First-principles data

With GGA-PBEsol, we obtain for the (10-11) surface of Ba3Sr2In4 (space group P-3m1) (18.4 Å film) a surface energy of 0.6 J/m².
With r²SCAN, we obtain for a Ta3Mo(001) slab (space group No. 51) (9.2 Å film) a surface energy of 2.7 J/m².